First-principles data

- LaPd2O4 (I41/a), neutral La-on-Pd antisite, 28-atom cell, from the pure elements: vdW-DF-C09 (remark: doubtful: it includes the strain energy of another functional's geometry) E_f -6.13 eV
- triclinic Pb4Sn2Se3Te3 (P1), neutral Sn_{Se} center (site 1 of 3), 24-atom cell, μi = μi(pure element): GGA-PBEsol E_f 2.06 eV